Calculated properties

r2SCAN run on CrCo3 (space group I4/mmm) (remark: doubtful) finished: volume = 10.9 Å3/atom
HSE06 run on tetragonal CsAgCl₂(100) surface, film 7.4 angstroms in thickness finished: average nearest-neighbor distance = 2.812 Å, separation of the film's two opposite outermost atomic planes = 5.346 Å, minimum atomic pair distance r_min = 2.495 Å
SevenNet-l3i5+D3(BJ) (machine-learned potential) run on TaAsO5 (space group P4/n) (remark: without LO-TO splitting) finished: top zone-centre optical mode = 952 cm-1
AM05 run on RuCoAl₂ (space group #65) finished: volume = 12.3 Å3/atom